Calculated properties

r²SCAN gives interstitial H next to interstitial O in 4H-silicon carbide (4H polytype, charge -1, Cs symmetry, atom: the defect's H, with 3 Si as neighbours) (remark: the structure may be metastable in r2SCAN) a largest principal self-force constant with all other atoms frozen of 16.6 eV/Å², an on-site IFC (intermediate axis, other atoms fixed) of 7.46 eV/Å², a minimum principal value of the onsite force-constant tensor Φ$_{ii}$ (all other atoms clamped) of 6.51 eV/Å² and an E$_{ZP}$(H) − E$_{ZP}$(D) in the harmonic approximation of 87 meV.
r²SCAN gives C replacing Si next to interstitial H in quartz (silica) [P3$_{2}$21] (charge +1, C1 symmetry, atom: the defect's H, with 1 O as neighbours) a largest principal self-force constant with all other atoms frozen of 47.5 eV/Å², an on-site IFC (intermediate axis, other atoms fixed) of 3.47 eV/Å², a minimum principal value of the onsite force-constant tensor Φ$_{ii}$ (all other atoms clamped) of 0.73 eV/Å² and an E$_{ZP}$(H) − E$_{ZP}$(D) in the harmonic approximation of 88 meV.
r²SCAN predicts that a substitutional Pt atom next to interstitial H in c-silicon (charge 0, Cs symmetry, atom: the defect's H, with 1 Pt as neighbours) has a largest principal self-force constant with all other atoms frozen of 14.6 eV/Å², an on-site IFC (intermediate axis, other atoms fixed) of 1.15 eV/Å², a minimum principal value of the onsite force-constant tensor Φ$_{ii}$ (all other atoms clamped) of 1.13 eV/Å² and an E$_{ZP}$(H) − E$_{ZP}$(D) in the harmonic approximation of 56 meV.
r²SCAN gives O replacing N next to a N vacancy in β-silicon nitride [P6$_{3}$/m] (charge 0, C1 but nearly Cs symmetry, atom: the defect's O, with 2 Si as neighbours) a largest principal self-force constant with all other atoms frozen of 40.4 eV/Å², an on-site IFC (intermediate axis, other atoms fixed) of 17.4 eV/Å² and a minimum principal value of the onsite force-constant tensor Φ$_{ii}$ (all other atoms clamped) of 7.28 eV/Å².